Calculated properties

VRhAu (I4mm) | MACE-MPA-0 (machine-learned potential) | volume per atom: 15 Å³ per atom
CuTiF$_6$ (copper(II) hexafluorotitanate) (P$\bar{3}$1c) | PBEsol+DMFT | highest long-lived on-site d-electron moment in the paramagnetic (PM) phase: 0.956 μB | maximum equal-time d-shell moment: 0.983 μB